crystal  case  theory  remark  binding energy (positive if bound) relative to a free H atom (charge +1 before and after) [eV]
indium-vacancy–hydrogen complex near the interface of an amorphous HfO2 film on amorphous In2O3  3.0 Å into the amorphous In2O3 from interface 1  r²SCAN  one site in one model; includes a wider rearrangement of the stack; its depth differs with its charge; not checked against measurements  4.04